Simulation summary

compound  system  method  remark  result
bare (110) face of molybdenum  reaction Ru(EtCp)2 → Ru(EtCp)* + EtCp* (Ru(EtCp)2 = bis(ethylcyclopentadienyl)ruthenium) at a full inhibitor layer of butanal (bound by butanal → C4H7O* + ½ H2; 5.9 per nm²), less one molecule per cell,, at a gas pressure of 10 Pa, in a 1.54 nm² simulation cell  transition-state theory on optB88-vdW//r2SCAN+rVV10  not checked against measurements; from a constrained structure, not a true saddle; the final products' energy is unknown; the inhibitors move aside, over an unknown barrier; with estimated vibrations  log10 of the net rate per site in s⁻¹ at 150 °C, ignoring competing reactions -72.8; log10 of the net rate per site in s⁻¹ at 250 °C, ignoring competing reactions -59.2; log10 of the net rate per site in s⁻¹ at 350 °C, ignoring competing reactions -49.9
a-Ta₂O₅ with a surface OH coverage of 4.7 per nm²  reaction HfCp(OMe)3 → Hf(C5H5)(OMe)2* + OMe* (HfCp(OMe)3 = (cyclopentadienyl)trimethoxohafnium), at a gas pressure of 10 Pa, in a 1.27 nm² simulation cell  transition-state theory on r2SCAN+rVV10  this method missed its lab check on sticking probabilities; crowded by its periodic images; includes a rearrangement of the surface; one patch of a glass that a learned potential made; the product can fall back, so it assumes a further step that takes 1 s; the saddle may be that of another motion; the slab has a lower form; with estimated vibrations  log10 of the net rate per site in s⁻¹ at 150 °C, ignoring competing reactions 0.6; log10 of the net rate per site in s⁻¹ at 250 °C, ignoring competing reactions 0.6; log10 of the net rate per site in s⁻¹ at 350 °C, ignoring competing reactions -1.8; log10 of the net rate per site in s⁻¹ at 450 °C, ignoring competing reactions -4.2
bare (0001) face of ruthenium  reaction Hf(NMe2)4 → Hf(NMe2)3* + NMe2* (Hf(NMe2)4 = tetrakis(dimethylamido)hafnium) at a full inhibitor layer of bis(dimethylamino)dimethylsilane (bound by SiMe2(NMe2)2 → SiC6H17N2* + ½ H2; 1.9 per nm²), at a gas pressure of 10 Pa, in a 1.57 nm² simulation cell  transition-state theory on optB88-vdW//r2SCAN+rVV10  not checked against measurements; from a constrained structure, not a true saddle; the final products' energy is unknown; the inhibitors move aside, over an unknown barrier; with estimated vibrations  log10 of the net rate per site in s⁻¹ at 150 °C, ignoring competing reactions -26.6; log10 of the net rate per site in s⁻¹ at 250 °C, ignoring competing reactions -22.8; log10 of the net rate per site in s⁻¹ at 350 °C, ignoring competing reactions -20.2
a-Al₂O₃ with a surface OH coverage of 7.2 per nm²  reaction Hhfac → hfac* + H* (by O-H scission; Hhfac = hexafluoroacetylacetone (enol)), at a gas pressure of 10 Pa, in a 1.11 nm² simulation cell  transition-state theory on optB88-vdW//r2SCAN+rVV10  r2SCAN+rVV10 missed its lab check on sticking probabilities; no saddle was found; one patch of a glass that a learned potential made; the path is probably at a poor site; the product can fall back, so it assumes a further step that takes 1 s; the slab has a lower form; with estimated vibrations  log10 of the net rate per site in s⁻¹ at 150 °C, ignoring competing reactions -5.7; log10 of the net rate per site in s⁻¹ at 250 °C, ignoring competing reactions -6.5; log10 of the net rate per site in s⁻¹ at 350 °C, ignoring competing reactions -7.9; log10 of the net rate per site in s⁻¹ at 450 °C, ignoring competing reactions -8.9
hydroxylated monoclinic ZrO2(-111), with 4.5 bridging OH per nm²  reaction [C4H10O3P]H* + Ru(EtCp)2 → [C4H10O3P]Ru(EtCp)* + EtCpH (Ru(EtCp)2 = bis(ethylcyclopentadienyl)ruthenium) at a full inhibitor layer of butylphosphonic acid (bound by BuPO3H2 + OH* → PC4H10O3* + H2O; 4.5 per nm²), 1.33 nm² cell, gas at 10 Pa  transition-state theory on HSE06-D3(BJ)//r2SCAN+rVV10  not checked against measurements; the reference layer relaxed to a lower form; with estimated vibrations  log10 of the net rate per site in s⁻¹ at 150 °C, ignoring competing reactions -31.7; log10 of the net rate per site in s⁻¹ at 250 °C, ignoring competing reactions -26.0; log10 of the net rate per site in s⁻¹ at 350 °C, ignoring competing reactions -22.1
a-SiO₂ with a surface OH coverage of 4.1 per nm²  reaction C5H13O2Si* + H2 → C5H14O2Si + H* at a full inhibitor layer of trimethoxy(propyl)silane (bound by Si(nPr)(OMe)3 + H* → SiC5H13O2* + CH4O; 2.8 per nm²), at a gas pressure of 10 Pa, in a 1.45 nm² simulation cell  transition-state theory on HSE06-D3(BJ)//r2SCAN+rVV10  r2SCAN+rVV10 missed its lab check on layers' densities and losses; one patch of a glass that a learned potential made; the loss may only thin the layer; the slab has a lower form  log10 of the net rate per site in s⁻¹ at 150 °C, ignoring competing reactions -29.0; log10 of the net rate per site in s⁻¹ at 250 °C, ignoring competing reactions -23.1; log10 of the net rate per site in s⁻¹ at 350 °C, ignoring competing reactions -19.0; log10 of the net rate per site in s⁻¹ at 450 °C, ignoring competing reactions -16.1
Si₀.₅Ge₀.₅(100)(2×1) at 1 ML H coverage (one H on each dimer atom)  reaction Si-H* + PCl3 → Si-Cl* + PHCl2, at a gas pressure of 10 Pa, in a 1.22 nm² simulation cell  transition-state theory on HSE06-D3(BJ)//r2SCAN+rVV10  r2SCAN+rVV10 missed its lab check on sticking probabilities; one random arrangement of the alloy; the saddle covers only part of the step; with estimated vibrations  log10 of the net rate per site in s⁻¹ at 150 °C, ignoring competing reactions -11.1; log10 of the net rate per site in s⁻¹ at 250 °C, ignoring competing reactions -9.0; log10 of the net rate per site in s⁻¹ at 350 °C, ignoring competing reactions -7.5; log10 of the net rate per site in s⁻¹ at 450 °C, ignoring competing reactions -6.4
OH-terminated a-MoO₃ (4.1 OH/nm²) as a model for molybdenum native oxide  reaction O-H* + MoO2Cl2 → O-MoO2Cl* + HCl at a full inhibitor layer of 3-hexyne (bound by hexyne + H* → C6H11*; 2.7 per nm²), less one molecule per cell,, at a gas pressure of 10 Pa, in a 1.46 nm² simulation cell  transition-state theory on rev-vdW-DF2//r2SCAN+rVV10  not checked against measurements; from a constrained structure, not a true saddle; one patch of a glass that a learned potential made; the products lie above the transition state; with estimated vibrations  log10 of the net rate per site in s⁻¹ at 250 °C, ignoring competing reactions -2.5; log10 of the net rate per site in s⁻¹ at 400 °C, ignoring competing reactions -2.2; log10 of the net rate per site in s⁻¹ at 550 °C, ignoring competing reactions -1.9